Calculated properties

interstitial C atom beneath the Rh(111) surface, C coverage of 1.8 atoms/nm², most favorable site 2.15 to 4.3 Å beneath the surface / rev-vdW-DF2 / vibrational wavenumber of C in the frozen host (lowest of its three modes) 571 cm⁻¹ / C vibrational frequency (second highest of three modes, frozen lattice) 571 cm⁻¹ / wavenumber ν̃ of the highest of three localised carbon vibrations in a static lattice 584 cm⁻¹
subsurface interstitial C under the Ru/Si-terminated CsCl-type RuSi(110) surface, 1.4 C atoms/nm², most stable site 2.15 to 4.3 Å deep / rev-vdW-DF2 / vibrational wavenumber of C in the frozen host (lowest of its three modes) 561 cm⁻¹ / C vibrational frequency (second highest of three modes, frozen lattice) 565 cm⁻¹ / wavenumber ν̃ of the highest of three localised carbon vibrations in a static lattice 817 cm⁻¹